Calculations on WFe5Al4 in P4/mmm with DFT (r2SCAN) yield a states at the Fermi level per eV per atom of its element (W 5d) of 0.44, a states at the Fermi level per eV per atom of its element (Fe 3d) of 0.75 and a states at the Fermi level per eV per atom of its element (Al 3p) of 0.13.